Computed values

HSE06 ΔSCF on r²SCAN+rVV10 geometries run on hydroxylated monoclinic HfO2(-111), with 2.3 terminal OH and 2.3 bridging OH per nm², surface Hf atom (bonded to 6 O, and to Cl of the adsorbate; 1.6 Å below the adsorbate-free surface's top heavy atom; one of 2 alike) beside intact adsorbed HfCl4, coverage 0.76 per nm² (remark: its lab check passed, but had no case like this; partly dissociated, with a bond stretched by over 18%; its calibration, in a metal, may not carry over; at best metastable, as a reacted form is lower; a bond of the surface opens; less sure for a transition metal in a compound) finished: core-level Hf 4f7/2 binding energy (from the vacuum level of the adsorbate-free surface, calibrated to one measured line) = 21.50 eV